First-principles data

1. V$_{2}$W (space group Fd$\bar{3}$m, no. 227): DFT (r2SCAN) density 11.25 g/cm³, energy above competing phases 8 meV/atom, cohesive energy 5.82 eV/atom, states at Fermi level 0.48 per eV per atom
2. BaCd$_{2}$Zn$_{4}$ (space group I4/mmm, no. 139): DFT (r2SCAN) density 7.15 g/cm³, energy above competing phases 134 meV/atom, cohesive energy 1.57 eV/atom, states at Fermi level 0.25 per eV per atom